First-principles data

TaS2, sheet, two layers, parallel, S over a hollow by optB88-vdW -> density of states within about 0.2 eV of the Fermi level 0.795 states/eV per atom, binding energy of the two layers 0.483 J/m²